Simulation summary

rhombohedral NaYAsBr (space group R3m, #160), at 4 GPa
functional: BLYP
mean atomic volume: 26.1 Å^3/atom